Q: What does r2SCAN+rVV10 give for NbS (I41md)?
A: The net magnetization is 0.00 Bohr magnetons per atom.

Q: What does r2SCAN give for cubic Ta$_3$Re$_3$N (Fd$\bar{3}$m)?
A: The incompressibility is 316 GPa.

Task: estimate the r2SCAN result for cubic LiCo$_2$Ge (Fm$\bar{3}$m).
Answer: net magnetization 0.00 Bohr magnetons per atom

Task: estimate the r2SCAN result for the orthorhombic YScS$_3$(011) surface (Cmcm).
Answer: surface energy 0.62 J/m^2

Task: estimate the r2SCAN result for monoclinic HgCd$_3$Nb$_4$O$_{14}$ (C2).
Answer: shear modulus 54 GPa and Young's modulus 142 GPa

Task: estimate the HSE06 result for monoclinic SrSi$_4$O$_9$ (P2$_1$).
Answer: theoretical VBM–CBM gap 6.56 eV

Q: What does r2SCAN give for the (001) surface of BaCu2VO5 (P212121) (on: cation)?
A: The cation-site CO adsorption energy is -1.05 eV, the cation-site H$_2$O adsorption energy is -0.97 eV and the ΔΔE_ads(CO − H$_2$O) at a metal/metalloid ion site is -0.08 eV.

Q: What does r2SCAN give for orthorhombic La$_2$Pd$_2$Al (Immm)?
A: The net magnetization is 0.00 Bohr magnetons per atom.